When AuAsSe in P2₁/c is calculated with r2SCAN+rVV10 shifted to the HSE06 gap, the refractive index at long wavelengths is 4.02, the electronic permittivity is 16.2, the refractive index at 589 nm is 4.52, the birefringence at long wavelengths is 1.209, the birefringence at 589 nm is 2.010 and the onset of direct absorption at 1 per μm is 1.06 eV.

When Y₂Ir₃AuGe₄ in P4̄m2 is calculated with r2SCAN meta-GGA, the interband ε2 (0.5 eV) is 62, the interband ε2 (0.75 eV) is 54, the interband ε2 (1 eV) is 41, the interband ε2 (1.25 eV) is 30, the interband ε2 (1.5 eV) is 19 and the interband ε2 (2 eV) is 10.